Relaxed structures from a DFT study of O substituting for N at the Σ5 (310)[001] symmetric tilt grain boundary in rock-salt TiN

They can include metastable forms and reference structures, such as a clean host or a free molecule. Learned potentials proposed many of the starting structures, and made any amorphous part.

A periodic cell (N75OTi76), relaxed in r2SCAN with the first 16 atoms held:
152
Lattice="4.2322 6.6917 0 -4.2322 6.6917 0 0 0 26.7021" pbc="T T T"
N -2.116 6.313 0.647
N 2.116 6.313 0.647
Ti 0 6.265 0.688
Ti 0 12.957 0.688
Ti -2.116 4.108 1.06
Ti 2.116 4.109 1.06
N 0 4.242 1.181
N 0 10.934 1.181
N 0 0.896 25.522
N 0 7.588 25.522
Ti -2.116 7.455 25.643
Ti 2.116 7.455 25.643
Ti 0 2.919 26.014
Ti 0 9.611 26.014
N -2.116 9.66 26.055
N 2.116 9.659 26.055
N -2.116 9.043 2.113
N 2.116 9.044 2.114
Ti 0.001 2.387 2.154
Ti -0.002 9.079 2.154
N 0 0.327 2.584
Ti -2.117 7.033 2.576
N 0 7.018 2.584
Ti 2.116 7.032 2.578
N -2.116 5.012 3.291
Ti -0.002 5.016 3.292
N 2.116 5.012 3.29
Ti 0.002 11.707 3.292
N 0 3.012 4.025
N 0 9.704 4.025
Ti -2.117 9.726 4.058
Ti 2.116 9.725 4.056
Ti 0 0.957 4.639
Ti 0 7.649 4.639
N -2.116 7.681 4.657
N 2.116 7.681 4.659
N 0 5.671 5.325
N 0 12.363 5.325
Ti -2.116 5.701 5.366
Ti 2.116 5.699 5.356
N -2.116 3.683 6.027
Ti -0.004 3.664 5.993
N 2.116 3.682 6.026
Ti 0.004 10.356 5.993
N -0.001 1.668 6.679
Ti -2.116 8.357 6.681
N 0.001 8.359 6.679
Ti 2.116 8.363 6.684
N -2.116 6.343 7.33
N 2.116 6.34 7.318
Ti 0.01 6.361 7.362
Ti -0.01 13.053 7.362
Ti -2.116 4.328 7.989
Ti 2.116 4.323 7.988
N -0.002 4.351 8.031
N 0.002 11.043 8.031
Ti 0.014 2.374 8.722
N -2.116 9.03 8.709
N 2.116 9.034 8.695
Ti -0.015 9.065 8.723
N 0.002 0.323 9.33
Ti -2.116 6.98 9.273
N -0.002 7.014 9.33
Ti 2.116 6.966 9.286
N -2.116 5.036 10.086
Ti -0.026 5.011 10.07
N 2.116 5.006 10.071
Ti 0.026 11.703 10.07
Ti -2.116 9.783 10.737
N 0.008 2.994 10.77
N -0.009 9.685 10.771
Ti 2.116 9.708 10.753
Ti -0.101 0.944 11.207
Ti 0.102 7.635 11.207
O -2.116 7.656 11.209
N 2.116 7.668 11.252
N -0.006 5.787 12.172
N 0.006 12.479 12.172
Ti -2.116 5.823 12.345
Ti 2.116 5.884 12.331
N -2.116 3.749 12.71
Ti 0.013 3.737 12.667
N 2.116 3.7 12.703
Ti -0.013 10.429 12.667
Ti 0.005 0.442 14.026
N -2.116 7.083 13.967
Ti -0.007 7.133 14.026
N 2.116 7.076 13.999
Ti -2.116 9.262 14.426
Ti 2.115 9.263 14.411
N -0.001 2.462 14.541
N -0.001 9.154 14.541
N -2.117 4.345 15.459
Ti -0.002 4.314 15.505
N 2.115 4.349 15.459
Ti 0 11.006 15.505
Ti -2.117 6.353 15.927
N 0 6.371 15.928
Ti 2.115 6.355 15.923
N -0.001 13.063 15.928
Ti -0.002 1.68 16.637
N -2.117 8.378 16.631
Ti 0.001 8.371 16.637
N 2.116 8.378 16.634
Ti -2.117 3.663 17.403
N 0 3.682 17.373
Ti 2.115 3.665 17.404
N -0.001 10.374 17.373
N -2.116 5.707 18.002
Ti -0.002 5.737 17.986
N 2.116 5.706 18.005
Ti 0.001 12.429 17.986
N 0 1.021 18.67
Ti -2.117 7.686 18.702
N 0 7.713 18.67
Ti 2.116 7.685 18.705
Ti -0.001 3.027 19.34
Ti 0 9.718 19.34
N -2.117 9.7 19.375
N 2.116 9.7 19.375
Ti -2.116 5.024 20.023
N -0.001 5.024 20.025
Ti 2.116 5.023 20.024
N 0 11.715 20.025
Ti 0 0.329 20.707
N -2.116 7.04 20.672
Ti 0 7.021 20.707
N 2.116 7.04 20.673
Ti -2.116 9.054 21.344
Ti 2.116 9.054 21.344
N 0 2.335 21.376
N 0 9.027 21.376
N -2.116 4.342 22.044
N 2.116 4.342 22.045
Ti 0 4.311 22.062
Ti -0.001 11.002 22.062
Ti -2.116 6.385 22.645
Ti 2.116 6.385 22.645
N 0 6.365 22.676
N 0 13.057 22.676
Ti 0 1.676 23.407
N -2.116 8.362 23.412
Ti 0 8.368 23.407
N 2.116 8.362 23.412
Ti -2.116 3.691 24.124
N 0 3.677 24.117
Ti 2.116 3.691 24.124
N 0 10.368 24.117
Ti 0 5.736 24.548
Ti 0.001 12.428 24.548
N -2.116 5.702 24.589
N 2.116 5.702 24.589

A periodic cell (N75OTi76), relaxed in r2SCAN with the first 16 atoms held:
152
Lattice="4.2322 6.6917 0 -4.2322 6.6917 0 0 0 26.7021" pbc="T T T"
N -2.116 6.313 0.647
N 2.116 6.313 0.647
Ti 0 6.265 0.688
Ti 0 12.957 0.688
Ti -2.116 4.108 1.06
Ti 2.116 4.109 1.06
N 0 4.242 1.181
N 0 10.934 1.181
N 0 0.896 25.522
N 0 7.588 25.522
Ti -2.116 7.455 25.643
Ti 2.116 7.455 25.643
Ti 0 2.919 26.014
Ti 0 9.611 26.014
N -2.116 9.66 26.055
N 2.116 9.659 26.055
N -2.116 9.045 2.115
N 2.116 9.044 2.114
Ti -0.002 2.388 2.157
Ti 0 9.08 2.157
N 0 0.328 2.585
Ti -2.116 7.032 2.575
N 0 7.02 2.585
Ti 2.115 7.034 2.577
N -2.116 5.013 3.292
Ti 0.002 5.019 3.298
N 2.116 5.013 3.291
Ti -0.002 11.711 3.298
N 0 3.014 4.027
N 0 9.706 4.027
Ti -2.116 9.725 4.059
Ti 2.116 9.726 4.06
Ti 0.001 0.959 4.642
Ti -0.001 7.651 4.642
N -2.116 7.684 4.664
N 2.116 7.683 4.662
N 0 5.674 5.328
N 0 12.365 5.328
Ti -2.116 5.701 5.361
Ti 2.116 5.702 5.362
N -2.116 3.685 6.034
Ti 0.001 3.667 5.992
N 2.116 3.686 6.032
Ti -0.001 10.358 5.992
N 0 1.668 6.68
Ti -2.116 8.366 6.697
N 0 8.36 6.68
Ti 2.116 8.362 6.688
N -2.116 6.344 7.328
N 2.116 6.344 7.329
Ti -0.003 6.357 7.363
Ti 0.004 13.049 7.363
Ti -2.116 4.335 8.003
Ti 2.117 4.334 8.002
N 0 4.355 8.035
N 0 11.047 8.035
Ti -0.011 2.382 8.72
N -2.116 9.038 8.711
N 2.116 9.035 8.7
Ti 0.011 9.074 8.72
N 0.002 0.32 9.333
Ti -2.115 6.986 9.296
N -0.001 7.012 9.333
Ti 2.117 6.986 9.299
N -2.116 5.019 10.07
Ti 0.011 5.006 10.083
N 2.117 5.013 10.081
Ti -0.011 11.698 10.083
Ti -2.116 9.659 10.736
Ti 2.117 9.672 10.741
N 0.003 3.007 10.782
N -0.003 9.699 10.782
Ti 0.017 0.951 11.203
Ti -0.015 7.643 11.203
N 2.116 7.668 11.247
N -2.116 7.684 11.252
N 0.01 5.772 12.184
N -0.009 12.464 12.184
Ti -2.116 5.916 12.271
Ti 2.116 5.976 12.279
N -2.116 3.717 12.719
Ti -0.094 3.74 12.68
O 2.116 3.704 12.681
Ti 0.095 10.432 12.681
Ti 0.01 0.407 14.028
N -2.116 7.047 13.995
Ti -0.012 7.098 14.028
N 2.116 7.059 13.999
N 0.008 2.445 14.518
N -0.008 9.136 14.518
Ti 2.116 9.212 14.52
Ti -2.116 9.154 14.632
N 2.116 4.34 15.433
N -2.116 4.337 15.465
Ti 0.006 4.302 15.499
Ti -0.007 10.994 15.499
Ti -2.117 6.306 15.928
Ti 2.115 6.314 15.919
N 0 6.36 15.931
N 0 13.052 15.931
Ti -0.022 1.679 16.618
N -2.116 8.384 16.604
Ti 0.021 8.371 16.618
N 2.116 8.376 16.62
Ti -2.117 3.678 17.415
N 0 3.676 17.372
Ti 2.116 3.684 17.418
N -0.001 10.367 17.372
N -2.116 5.706 18.002
Ti -0.002 5.732 17.99
N 2.116 5.707 18
Ti 0.002 12.424 17.99
N -0.002 1.02 18.669
Ti -2.117 7.695 18.667
N 0.001 7.712 18.669
Ti 2.116 7.686 18.688
Ti 0.002 3.021 19.344
Ti -0.002 9.713 19.344
N -2.116 9.7 19.372
N 2.116 9.698 19.373
Ti -2.116 5.027 20.02
N -0.001 5.024 20.023
Ti 2.116 5.027 20.016
N 0 11.716 20.023
Ti 0 0.33 20.709
N -2.116 7.045 20.658
Ti -0.001 7.022 20.709
N 2.116 7.042 20.665
Ti -2.116 9.055 21.337
Ti 2.116 9.057 21.339
N 0 2.337 21.374
N 0 9.028 21.374
N -2.116 4.345 22.042
N 2.116 4.344 22.041
Ti -0.001 4.315 22.055
Ti 0 11.007 22.055
Ti -2.116 6.385 22.645
Ti 2.116 6.388 22.643
N 0 6.367 22.674
N 0.001 13.059 22.673
Ti 0 1.68 23.398
N -2.116 8.364 23.408
Ti -0.001 8.372 23.398
N 2.116 8.363 23.411
Ti -2.116 3.689 24.124
N 0 3.678 24.116
Ti 2.116 3.691 24.127
N 0 10.37 24.116
Ti 0.001 5.739 24.543
Ti 0.001 12.43 24.543
N -2.116 5.703 24.586
N 2.116 5.703 24.586

A periodic cell (N75OTi76), relaxed in r2SCAN with the first 16 atoms held:
152
Lattice="4.2322 6.6917 0 -4.2322 6.6917 0 0 0 26.7021" pbc="T T T"
N -2.116 6.313 0.647
N 2.116 6.313 0.647
Ti 0 6.265 0.688
Ti 0 12.957 0.688
Ti -2.116 4.108 1.06
Ti 2.116 4.109 1.06
N 0 4.242 1.181
N 0 10.934 1.181
N 0 0.896 25.522
N 0 7.588 25.522
Ti -2.116 7.455 25.643
Ti 2.116 7.455 25.643
Ti 0 2.919 26.014
Ti 0 9.611 26.014
N -2.116 9.66 26.055
N 2.116 9.659 26.055
Ti 0.002 2.384 2.149
N -2.116 9.041 2.11
N 2.116 9.04 2.11
Ti -0.003 9.076 2.149
N 0 0.323 2.582
Ti -2.116 7.03 2.575
N 0 7.015 2.582
Ti 2.116 7.03 2.576
N -2.116 5.005 3.285
Ti -0.003 5.01 3.288
N 2.116 5.005 3.284
Ti 0.003 11.702 3.288
N -0.001 3.005 4.022
N 0.001 9.697 4.022
Ti -2.116 9.717 4.06
Ti 2.116 9.715 4.05
Ti 0.004 0.949 4.633
Ti -0.004 7.64 4.633
N 2.116 7.674 4.649
N -2.116 7.673 4.651
N -0.001 5.664 5.321
Ti 2.116 5.693 5.348
N 0.001 12.356 5.321
Ti -2.116 5.699 5.352
N -2.116 3.676 6.021
Ti -0.009 3.66 5.991
N 2.116 3.675 6.021
Ti 0.009 10.351 5.991
N 0.001 1.658 6.672
Ti -2.116 8.345 6.669
N -0.001 8.35 6.672
Ti 2.116 8.34 6.667
N -2.116 6.324 7.321
N 2.116 6.322 7.321
Ti 0.019 6.35 7.355
Ti -0.019 13.041 7.355
Ti 2.116 4.298 7.949
Ti -2.116 4.299 7.995
N 0.005 4.344 8.031
N -0.006 11.036 8.031
Ti 0.022 2.363 8.718
N -2.116 9.039 8.705
N 2.116 9.024 8.697
Ti -0.022 9.055 8.718
N -0.008 0.299 9.325
Ti -2.116 7.005 9.276
N 0.008 6.99 9.325
Ti 2.116 7.057 9.253
O 2.116 4.991 10.001
N -2.116 5.006 10.085
Ti -0.104 4.995 10.058
Ti 0.104 11.687 10.058
N 0.01 3 10.764
Ti -2.116 9.579 10.812
N -0.01 9.691 10.764
Ti 2.116 9.656 10.797
Ti -0.027 0.925 11.201
Ti 0.029 7.617 11.201
N 2.116 7.619 11.239
N -2.116 7.665 11.243
N 0.021 5.77 12.173
N -0.021 12.462 12.173
Ti -2.116 5.898 12.275
Ti 2.116 5.957 12.432
N -2.116 3.701 12.71
Ti 0.014 3.745 12.659
N 2.116 3.729 12.691
Ti -0.013 10.436 12.659
Ti 0.04 0.455 14.046
N -2.116 7.085 13.996
Ti -0.042 7.147 14.046
N 2.116 7.095 14.019
Ti -2.116 9.283 14.444
Ti 2.116 9.288 14.433
N 0.001 2.473 14.539
N -0.003 9.165 14.539
Ti 0.001 4.326 15.508
N -2.117 4.358 15.465
N 2.115 4.365 15.462
Ti -0.003 11.017 15.508
Ti -2.117 6.359 15.946
N -0.002 6.383 15.94
Ti 2.115 6.37 15.944
N 0.001 13.074 15.94
Ti 0 1.694 16.646
N -2.117 8.392 16.638
Ti -0.001 8.386 16.646
N 2.116 8.39 16.644
Ti -2.117 3.673 17.411
N 0 3.694 17.378
Ti 2.115 3.677 17.411
N -0.001 10.386 17.378
N -2.116 5.717 18.011
Ti -0.003 5.747 17.992
N 2.116 5.717 18.012
Ti 0.002 12.439 17.992
N -0.001 1.031 18.678
Ti -2.117 7.699 18.707
N 0 7.722 18.678
Ti 2.115 7.697 18.709
Ti 0.001 3.035 19.346
Ti -0.002 9.727 19.346
N -2.117 9.71 19.381
N 2.116 9.709 19.381
Ti -2.117 5.034 20.028
N 0 5.032 20.029
Ti 2.116 5.033 20.027
N 0 11.724 20.029
Ti -0.001 0.338 20.713
N -2.116 7.048 20.676
Ti 0 7.03 20.713
N 2.116 7.048 20.677
Ti -2.116 9.06 21.348
Ti 2.116 9.061 21.348
N 0 2.343 21.38
N 0 9.034 21.38
N -2.116 4.348 22.047
N 2.116 4.348 22.048
Ti 0 4.317 22.065
Ti 0 11.009 22.065
Ti -2.116 6.39 22.648
Ti 2.116 6.39 22.648
N 0 6.37 22.679
N 0 13.062 22.679
Ti 0 1.68 23.409
N -2.116 8.366 23.414
Ti 0 8.372 23.408
N 2.116 8.366 23.415
Ti -2.116 3.694 24.127
N 0 3.68 24.12
Ti 2.116 3.694 24.127
N 0 10.371 24.12
Ti 0 5.739 24.549
Ti 0.001 12.43 24.549
N -2.116 5.704 24.59
N 2.116 5.704 24.59

A periodic cell (N75OTi76), relaxed in r2SCAN with the first 16 atoms held:
152
Lattice="4.2322 6.6917 0 -4.2322 6.6917 0 0 0 26.7021" pbc="T T T"
N -2.116 6.313 0.647
N 2.116 6.313 0.647
Ti 0 6.265 0.688
Ti 0 12.957 0.688
Ti -2.116 4.108 1.06
Ti 2.116 4.109 1.06
N 0 4.242 1.181
N 0 10.934 1.181
N 0 0.896 25.522
N 0 7.588 25.522
Ti -2.116 7.455 25.643
Ti 2.116 7.455 25.643
Ti 0 2.919 26.014
Ti 0 9.611 26.014
N -2.116 9.66 26.055
N 2.116 9.659 26.055
N -2.117 9.039 2.11
N 2.117 9.039 2.11
Ti -0.001 2.383 2.151
Ti -0.001 9.074 2.151
N 0 0.322 2.583
Ti -2.115 7.029 2.577
N 0 7.013 2.584
Ti 2.115 7.029 2.577
N -2.115 5.004 3.284
Ti 0 5.009 3.289
N 2.115 5.004 3.284
Ti 0 11.701 3.294
N 0 3.006 4.027
N 0 9.696 4.024
Ti -2.115 9.717 4.051
Ti 2.114 9.717 4.051
Ti 0 0.95 4.638
Ti 0 7.64 4.638
N -2.116 7.672 4.653
N 2.116 7.672 4.653
N 0 5.661 5.319
N 0 12.352 5.321
Ti -2.119 5.686 5.355
Ti 2.118 5.686 5.355
N -2.117 3.67 6.027
Ti 0 3.66 6.001
N 2.117 3.67 6.027
Ti 0 10.346 5.992
N 0 1.654 6.671
Ti -2.12 8.342 6.674
N 0 8.348 6.671
Ti 2.12 8.342 6.674
N -2.117 6.328 7.324
N 2.117 6.328 7.324
Ti 0 13.036 7.345
Ti 0 6.35 7.353
Ti -2.127 4.317 8
N 0 4.332 8.027
Ti 2.127 4.317 8
N 0 11.03 8.032
Ti 0 2.348 8.708
N -2.116 9.02 8.694
Ti 0 9.037 8.711
N 2.117 9.02 8.694
N 0 0.298 9.322
Ti -2.106 6.973 9.298
N 0 6.985 9.325
Ti 2.107 6.973 9.299
Ti 0 4.969 10.008
N -2.105 5.003 10.086
N 2.106 5.003 10.086
Ti 0 11.675 10.075
N 0 2.987 10.72
Ti -2.13 9.665 10.774
N 0 9.684 10.757
Ti 2.131 9.665 10.774
Ti 0.001 0.95 11.219
N -2.1 7.641 11.235
N 2.101 7.641 11.235
Ti 0.001 7.677 11.187
O 0 5.798 12.177
N 0 12.451 12.218
Ti -2.209 5.894 12.287
Ti 2.209 5.894 12.287
Ti 0.001 3.493 12.714
N -2.095 3.694 12.711
N 2.095 3.694 12.711
Ti 0.001 10.356 12.685
Ti 0 0.471 13.995
N -2.099 7.081 13.981
N 2.099 7.081 13.981
Ti -0.001 7.206 14.033
Ti -2.117 9.272 14.459
Ti 2.118 9.272 14.46
N 0 2.48 14.568
N 0 9.174 14.565
N -2.113 4.373 15.463
Ti -0.001 4.351 15.526
N 2.113 4.373 15.463
Ti -0.001 11.033 15.517
Ti -2.117 6.368 15.919
N 0 6.397 15.924
Ti 2.116 6.368 15.92
N 0 13.084 15.923
Ti 0 1.704 16.615
N -2.117 8.399 16.637
Ti 0 8.394 16.634
N 2.117 8.399 16.637
Ti -2.118 3.687 17.413
N 0 3.7 17.377
Ti 2.117 3.687 17.413
N 0 10.392 17.377
N -2.117 5.726 18.006
N 2.117 5.726 18.006
Ti 0 5.761 17.989
Ti 0 12.448 17.997
N 0 1.039 18.67
Ti -2.118 7.701 18.703
N 0 7.731 18.674
Ti 2.118 7.702 18.703
Ti 0 3.041 19.34
Ti 0 9.733 19.34
N -2.116 9.715 19.378
N 2.115 9.715 19.378
Ti -2.116 5.041 20.023
N 0 5.037 20.028
Ti 2.115 5.041 20.023
N 0 11.729 20.029
Ti 0 0.341 20.712
Ti 0 7.034 20.712
N -2.116 7.054 20.673
N 2.116 7.054 20.672
Ti -2.117 9.066 21.345
Ti 2.117 9.066 21.345
N 0 2.347 21.377
N 0 9.039 21.377
N -2.116 4.352 22.045
N 2.116 4.352 22.045
Ti 0 4.32 22.064
Ti 0 11.012 22.062
Ti -2.115 6.393 22.645
Ti 2.116 6.393 22.645
N 0 6.374 22.677
N 0 13.065 22.678
Ti 0 1.684 23.407
N -2.116 8.369 23.411
Ti 0 8.374 23.408
N 2.116 8.369 23.411
Ti -2.116 3.695 24.126
N 0 3.682 24.118
Ti 2.117 3.695 24.126
N 0 10.373 24.118
Ti 0.001 5.74 24.547
Ti 0.001 12.432 24.547
N -2.116 5.706 24.588
N 2.116 5.706 24.588

A periodic cell (N75OTi76), relaxed in r2SCAN with the first 16 atoms held:
152
Lattice="4.2322 6.6917 0 -4.2322 6.6917 0 0 0 26.7021" pbc="T T T"
N -2.116 6.313 0.647
N 2.116 6.313 0.647
Ti 0 6.265 0.688
Ti 0 12.957 0.688
Ti -2.116 4.108 1.06
Ti 2.116 4.109 1.06
N 0 4.242 1.181
N 0 10.934 1.181
N 0 0.896 25.522
N 0 7.588 25.522
Ti -2.116 7.455 25.643
Ti 2.116 7.455 25.643
Ti 0 2.919 26.014
Ti 0 9.611 26.014
N -2.116 9.66 26.055
N 2.116 9.659 26.055
N -2.117 9.047 2.113
N 2.117 9.047 2.113
Ti -0.001 2.39 2.155
Ti -0.001 9.081 2.154
N 0 0.332 2.588
Ti -2.116 7.036 2.573
N 0 7.022 2.585
Ti 2.115 7.036 2.573
N -2.117 5.016 3.287
Ti 0 5.025 3.294
N 2.116 5.016 3.287
Ti 0 11.711 3.289
N 0 3.021 4.022
N 0 9.711 4.025
Ti -2.112 9.731 4.054
Ti 2.112 9.731 4.054
Ti 0 7.658 4.64
Ti 0 0.971 4.662
N -2.114 7.687 4.654
N 2.115 7.687 4.654
N 0 5.684 5.326
N 0 12.373 5.322
Ti -2.117 5.705 5.353
Ti 2.117 5.705 5.353
N -2.117 3.694 6.028
Ti 0 3.685 5.987
N 2.117 3.694 6.028
Ti 0 10.376 5.985
N 0 1.675 6.667
Ti -2.105 8.374 6.678
N 0 8.371 6.673
Ti 2.106 8.374 6.678
N -2.115 6.354 7.325
N 2.115 6.354 7.325
Ti 0 6.362 7.361
Ti 0 13.053 7.361
Ti -2.094 4.34 8
Ti 2.095 4.34 8
N 0 4.359 8.036
N 0 11.051 8.027
Ti 0 2.346 8.617
N -2.127 9.056 8.707
Ti 0 9.07 8.703
N 2.127 9.056 8.706
N 0 0.338 9.322
Ti -2.133 7.014 9.298
N 0 7.032 9.325
Ti 2.134 7.013 9.298
N -2.103 5.026 10.072
N 2.103 5.025 10.072
Ti 0 5.09 10.062
Ti 0 11.732 10.055
O 0 3.026 10.76
Ti -2.007 9.708 10.778
N 0 9.724 10.784
Ti 2.008 9.708 10.777
Ti 0.001 0.934 11.204
N -2.13 7.714 11.245
Ti 0.001 7.66 11.194
N 2.131 7.714 11.245
N 0.001 5.82 12.174
N 0 12.512 12.154
Ti -2.099 5.926 12.276
Ti 2.1 5.926 12.276
N -2.102 3.732 12.698
N 2.102 3.732 12.698
Ti 0.001 3.814 12.729
Ti 0.001 10.513 12.693
Ti -0.001 0.399 14.041
N -2.117 7.053 13.999
Ti -0.001 7.058 14.041
N 2.117 7.053 13.999
Ti -2.113 9.268 14.413
Ti 2.113 9.268 14.413
N 0 2.437 14.532
N 0 9.121 14.518
N -2.119 4.325 15.469
Ti -0.001 4.301 15.498
N 2.118 4.325 15.469
Ti -0.001 10.99 15.497
Ti -2.12 6.338 15.93
Ti 2.119 6.338 15.93
N 0 13.045 15.942
N 0 6.352 15.95
Ti 0 1.667 16.634
N -2.115 8.362 16.637
Ti 0 8.354 16.633
N 2.114 8.362 16.637
Ti -2.116 3.648 17.409
Ti 2.115 3.648 17.409
N 0 3.665 17.378
N 0 10.357 17.375
N -2.116 5.691 18.008
Ti 0 5.722 17.994
N 2.116 5.691 18.008
Ti 0 12.414 17.991
N 0 1.008 18.673
Ti -2.116 7.672 18.708
N 0 7.7 18.673
Ti 2.115 7.672 18.708
Ti 0 9.704 19.347
Ti 0 3.011 19.351
N -2.116 9.688 19.379
N 2.116 9.688 19.379
Ti -2.117 5.012 20.027
N 0 5.013 20.028
Ti 2.117 5.012 20.027
N 0 11.704 20.027
Ti 0 0.319 20.712
N -2.116 7.029 20.676
Ti 0 7.011 20.712
N 2.116 7.029 20.676
Ti -2.117 9.045 21.345
Ti 2.117 9.045 21.345
N 0 2.325 21.382
N 0 9.017 21.381
N -2.116 4.334 22.047
N 2.116 4.334 22.047
Ti 0 4.304 22.064
Ti 0 10.995 22.065
Ti -2.116 6.378 22.648
Ti 2.116 6.378 22.648
N 0 6.359 22.68
N 0 13.05 22.68
Ti 0 1.67 23.41
N -2.116 8.356 23.415
Ti 0 8.362 23.411
N 2.116 8.356 23.415
Ti -2.116 3.687 24.126
N 0 3.672 24.118
Ti 2.117 3.687 24.126
N 0 10.364 24.118
N -2.116 5.697 24.591
Ti 0.001 5.732 24.551
N 2.116 5.697 24.591
Ti 0 12.424 24.551

A slab (N75OTi76), relaxed in r2SCAN with the first 16 atoms held:
152
Lattice="4.2322 6.6917 0 -4.2322 6.6917 0 0 0 38.44" pbc="T T F"
N 0.003 0.915 18.042
N 0.003 7.607 18.042
Ti -2.112 7.458 18.194
Ti 2.12 7.458 18.194
Ti 0.003 2.938 18.519
Ti 0.003 9.629 18.519
N -2.112 9.674 18.563
N 2.12 9.674 18.563
Ti 0.003 6.246 19.917
N -2.112 6.303 19.872
N 2.12 6.303 19.872
Ti 0.003 12.938 19.917
Ti -2.112 4.098 20.27
Ti 2.12 4.098 20.27
N 0.003 4.231 20.405
N 0.003 10.923 20.405
N -2.112 7.201 6.503
N 2.12 7.201 6.503
Ti 0.003 0.571 6.67
Ti 0.004 7.262 6.67
N 0.004 2.412 7.16
N 0.004 9.104 7.16
Ti -2.112 9.063 7.354
Ti 2.12 9.063 7.354
N -2.112 4.345 7.852
N 2.12 4.345 7.852
Ti 0.004 4.264 7.984
Ti 0.004 10.955 7.984
Ti -2.112 6.264 8.377
Ti 2.12 6.264 8.377
N 0.004 6.374 8.446
N 0.004 13.065 8.446
Ti 0.004 1.684 9.227
N -2.112 8.385 9.197
Ti 0.004 8.375 9.227
N 2.12 8.385 9.197
N 0.004 3.707 9.877
N 0.004 10.399 9.877
Ti -2.112 3.731 9.96
Ti 2.12 3.731 9.96
N -2.112 5.727 10.499
N 2.12 5.727 10.499
Ti 0.004 5.755 10.461
Ti 0.004 12.446 10.461
N 0.004 1.024 11.226
Ti -2.112 7.701 11.182
N 0.004 7.716 11.226
Ti 2.12 7.701 11.182
Ti 0.004 3.046 11.862
N -2.112 9.719 11.892
Ti 0.004 9.738 11.862
N 2.12 9.719 11.892
Ti -2.112 5.042 12.545
N 0.004 5.045 12.533
Ti 2.12 5.042 12.545
N 0.004 11.737 12.533
Ti 0.004 0.348 13.23
Ti 0.004 7.039 13.23
N -2.112 7.064 13.181
N 2.12 7.064 13.181
N 0.004 2.361 13.887
Ti -2.113 9.079 13.857
N 0.004 9.052 13.887
Ti 2.12 9.079 13.857
Ti 0.004 4.336 14.579
N -2.113 4.368 14.557
N 2.12 4.368 14.557
Ti 0.004 11.027 14.579
Ti -2.112 6.408 15.169
N 0.004 6.386 15.193
Ti 2.12 6.408 15.17
N 0.004 13.077 15.193
Ti 0.003 1.701 15.905
N -2.113 8.387 15.917
Ti 0.004 8.393 15.905
N 2.12 8.387 15.917
Ti -2.113 3.707 16.633
N 0.004 3.7 16.632
Ti 2.12 3.707 16.633
N 0.004 10.391 16.632
N -2.113 5.725 17.109
N 2.12 5.725 17.109
Ti 0.004 5.761 17.064
Ti 0.003 12.453 17.063
N -2.113 9.035 21.327
N 2.119 9.036 21.325
Ti 0.002 2.382 21.378
Ti 0.004 9.074 21.378
N 0.004 0.321 21.802
Ti -2.113 7.025 21.803
N 0.003 7.013 21.802
Ti 2.119 7.026 21.808
N -2.113 5.008 22.517
Ti 0.004 5.014 22.536
N 2.119 5.006 22.517
Ti 0.002 11.706 22.536
N 0.003 3.007 23.244
N 0.002 9.698 23.244
Ti -2.113 9.72 23.266
Ti 2.119 9.716 23.269
Ti 0.005 0.958 23.857
Ti 0 7.649 23.857
N -2.113 7.682 23.887
N 2.119 7.68 23.881
N 0.002 5.672 24.549
N 0.003 12.364 24.549
Ti -2.114 5.696 24.573
Ti 2.119 5.7 24.578
Ti 0.002 3.657 25.205
Ti 0.002 10.349 25.205
N -2.114 3.686 25.256
N 2.119 3.684 25.256
N 0.001 1.664 25.904
Ti -2.114 8.358 25.909
N 0.004 8.356 25.904
Ti 2.118 8.352 25.89
N -2.114 6.338 26.544
N 2.118 6.338 26.543
Ti 0 6.356 26.571
Ti 0.004 13.047 26.571
N 0.002 4.336 27.212
N 0.003 11.028 27.212
Ti -2.114 4.327 27.254
Ti 2.118 4.328 27.256
N -2.114 9.034 27.933
N 2.118 9.033 27.925
Ti -0.005 2.372 27.977
Ti 0.009 9.064 27.977
Ti -2.114 7.038 28.484
Ti 2.118 7.031 28.479
N 0.002 0.325 28.559
N 0.002 7.017 28.559
N -2.114 5.004 29.232
Ti 0.001 4.995 29.217
N 2.118 4.995 29.247
Ti 0.003 11.687 29.217
N 0.003 2.989 29.988
Ti -2.114 9.559 29.978
Ti 2.118 9.57 30.012
N 0.001 9.681 29.988
Ti 0.002 0.877 30.458
Ti 0.002 7.569 30.458
N 2.118 7.647 30.582
N -2.114 7.678 30.611
Ti -2.114 5.702 31.074
Ti 2.118 5.7 31.072
N 0.006 5.721 31.298
N -0.002 12.413 31.297
Ti -0.087 3.867 31.757
Ti 0.09 10.559 31.757
N -2.114 3.81 31.94
O 2.119 3.82 31.923
